With r²SCAN, we obtain for a Si dangling bond (backed by two N and one O) with added SH near the interface of Si2N2O on Si(001) (3.4 Å into the amorphous Si2N2O from interface 2) (remark: one site in one model; its depth differs with its charge; this method missed its lab check) a S-H bond length, charge state 0 of 1.335 Å, a harmonic S-H stretch wavenumber, charge state 0 of 2719 cm⁻¹, an anharmonic sulfur-hydrogen stretching wavenumber, charge 0 of 2622 cm⁻¹, a harmonic vibrational frequency of the S-D stretch, charge 0 of 1953 cm⁻¹ and an anharmonic ν(S-D), q = 0 of 1902 cm⁻¹. With r²SCAN, we obtain for a Si dangling bond (backed by three O) with added SH near the interface of SiO2 on Si0.75Ge0.25(110) strained to Si (4.3 Å into the amorphous SiO2 from interface 2) (remark: one site in one model; this method missed its lab check) a S-H bond length, charge state 0 of 1.345 Å, a harmonic S-H stretch wavenumber, charge state 0 of 2665 cm⁻¹, an anharmonic sulfur-hydrogen stretching wavenumber, charge 0 of 2572 cm⁻¹, a harmonic vibrational frequency of the S-D stretch, charge 0 of 1913 cm⁻¹ and an anharmonic ν(S-D), q = 0 of 1865 cm⁻¹. With r²SCAN, we obtain for a Si dangling bond (backed by two Si and one O) with added SH near the interface of HfO2/SiO2 on Si(001) (0.5 Å into the Si from interface 4, the lower (001) face of Si against SiO2) (remark: one site in one model; its depth differs with its charge; this method missed its lab check) a S-H bond length, charge state 0 of 1.344 Å, a harmonic S-H stretch wavenumber, charge state 0 of 2662 cm⁻¹, an anharmonic sulfur-hydrogen stretching wavenumber, charge 0 of 2561 cm⁻¹, a harmonic vibrational frequency of the S-D stretch, charge 0 of 1911 cm⁻¹ and an anharmonic ν(S-D), q = 0 of 1859 cm⁻¹.